[PBEsol+D3(BJ)] BaZnO2 [Pnma], (100) surface, 11.9 Å film: electron affinity χ = 0.79 eV
[DFT-LDA] monoclinic In4Ga2SbP5 [C2/m]: near-Fermi-level density of states (DOS, window half-width ≈ 0.4 eV) = 0.459 states/eV per atom